DFT results

formula	space group	system	observed	functional	remark	result
InGaSeTe	No. 160	2D sheet, 3-layer slab	-	PBEsol+D3(BJ)	doubtful	E$_{vac}$ − E$_{VBM}$ 4.8 eV
TaWMo	No. 42	(100) surface plane, 4.8 Å slab	-	GGA-PBEsol	-	surface formation energy 3.8 J m⁻²
zinc-blende Si$_{0.5}$Ge$_{0.5}$	No. 216	(110) surface plane, hydrogen-terminated film, 6.0 Å thick	-	PW91	-	E$_{vac}$ − E$_{VBM}$ 4.8 eV
InSn3	Fm-3m	-	-	GGA-PBE	doubtful: the k-mesh, or the interpolation on it, may be too coarse	cell volume per atom 28 Å³ per atom
LiAg$_3$Cl$_4$	No. 12	(100) surface plane, 12.8 Å slab	-	MS2	doubtful: it includes the strain energy of another functional's geometry	surface formation energy 0.2 J m⁻²
monoclinic hafnium oxide	No. 14	(010) surface plane, 7.7 Å slab	bulk HfO2 (monoclinic, P21/c): band gap = 5.8 eV	HSE06@PBE	-	computed bandgap 3.4 eV
boron nitride	No. 42	2D sheet, 1-layer-thick film	-	DFT-LDA	-	E$_{form}$ -1.5 eV atom⁻¹
Sc2BC2	I4/mmm	neutral Sc vacancy, 25-atom cell, from the pure elements	-	r2SCAN meta-GGA	-	formation enthalpy 4.9 eV
InAlN2	P3m1	(11-20) surface, 9.9 Å film	-	PET-MAD-S 1.6 (machine-learned potential)	-	surface formation energy 1.5 J m⁻²
Nb$_2$CO	No. 189	-	-	GGA-PBE	-	D(E) averaged from about 0.4 eV below to about 0.4 eV above E$_F$ 0.222 states/eV per atom
GaAl$_2$P$_2$As	No. 1	neutral vacancy on the P sublattice (V$_{P}$) (site 2 of 4), 24 atoms/cell	-	r2SCAN meta-GGA	doubtful: the moment doesn't fit the electron count, so bands are partly filled on this k-mesh	total spin magnetic moment of the cell 0.887 Bohr magnetons; maximum local spin moment 0.098 Bohr magnetons
NbS2	-	neutral S vacancy in a sheet, 36-atom cell	-	GFN1-xTB (tight binding)	-	D(E) averaged from about 0.4 eV below to about 0.4 eV above E$_F$ 0.781 states/eV per atom